Calculated properties

C₈H₆Br₄ (P1̄) | r2SCAN+rVV10 | DOS effective mass md* of the conduction band: 5.7 m_e | electron effective density of states (Nc) at 300 K: 3.4e+20 per cm³ | energy separation to the next conduction band: 0.73 eV | mh: 2.9 m_e | density-of-states mass md* for holes: 4.0 m_e | valence band effective density of states Nv at 300 K: 2e+20 per cm³